Calculated properties

We ran r2SCAN on the In vacancy at the In core of the 30° Shockley partial in InP (F-43m) (Burgers vector 1/6⟨112⟩, line along ⟨110⟩, glide plane (111), core structure: glide set, with its core atoms paired along the line, one defect per 16.7 Å of line) (remark: a neighbour fills the vacancy at the core or in the bulk) and found that its lowest-energy site to core center distance (q = +1) is 0.8 angstrom and its percentage excess in Voronoi volume, in the pristine core, at its preferred site in charge state +1 is 5.0 %.